Compound & Symmetry & Case & Theory & Result \\
\hline
CaOsCoC2 & I-4m2 & - & HISS & density of states within about 0.2 eV of the Fermi energy 0.230 states/eV per atom \\
monoclinic IrMn$_{3}$Ag$_{2}$ & Pm & - & HSE06 & density of states within about 0.2 eV of the Fermi energy 0.389 states/eV per atom; near-E$_{F}$ spin polarization -15.31 %; maximum local spin moment 4.524 μ_B \\
cubic TiNiPtAl & F$\bar{4}$3m & - & r2SCAN & density of states within about 0.2 eV of the Fermi energy 0.785 states/eV per atom; avg. Fermi velocity v$_{F}$ 3.107 10⁵ m/s \\
C15 CaPt$_{2}$ & Fd$\bar{3}$m & at the lattice parameters of CaRh$_{2}$ & PBEsol & density of states within about 0.2 eV of the Fermi energy 0.719 states/eV per atom \\
CaLaNi4As4 & P4/mmm & - & PBEsol+SOC & density of states within about 0.2 eV of the Fermi energy 0.533 states/eV per atom \\
tetragonal MgScAl$_{6}$ & P4/mmm & biaxial ε$_{∥}$ = -0.5%, (001) plane & PBEsol & density of states within about 0.2 eV of the Fermi energy 0.396 states/eV per atom; energy relative to the unstrained structure 0.402 meV/atom; ⟨σ$_{∥}$⟩ (tension positive) -0.876 GPa \\
orthorhombic Pt$_{3}$Ag$_{5}$ & Cmmm & - & HSE06 & density of states within about 0.2 eV of the Fermi energy 0.341 states/eV per atom \\
trigonal Co$_{8}$NiPt & P3m1 & - & PBEsol & density of states within about 0.2 eV of the Fermi energy 0.849 states/eV per atom; near-E$_{F}$ spin polarization -61.14 %; maximum local spin moment 1.718 μ_B \\
ZrTa2Mo2C5 & C2/m & - & r2SCAN & density of states within about 0.2 eV of the Fermi energy 0.220 states/eV per atom \\
hexagonal VInO$_{3}$ & P6$_{3}$/mmc & at the lattice parameters of VGaO$_{3}$ & r2SCAN+rVV10 & density of states within about 0.2 eV of the Fermi energy 0.736 states/eV per atom; near-E$_{F}$ spin polarization 100 %; maximum local spin moment 1.933 μ_B \\
AgNi2VS4 & P-42m & - & rev-vdW-DF2+SOC & density of states within about 0.2 eV of the Fermi energy 0.808 states/eV per atom; maximum local spin moment 0.502 μ_B; largest orbital moment magnitude on any atom 0.056 μ_B \\
2H-TaS$_{2}$ & - & uniaxial strain ∥ [1$\bar{1}$00]: +2.4% & HSEsol+SOC & density of states within about 0.2 eV of the Fermi energy 0.514 states/eV per atom \\